## aluminum diffusion along the CSL heterointerface of Cu(111) and Mo(110), matched at 10:8 surface cells, rotated by 5.3°, Mo strained by 0.3% and -1.7%
DFT (r2SCAN) results
remark: this method missed its lab check; an idealized interface
relative energy of substitutional Al, referenced to the most stable Al state there: 0.00 eV
energy of the Al_Cu–V_Cu pair relative to the most stable Al state there: 0.91 eV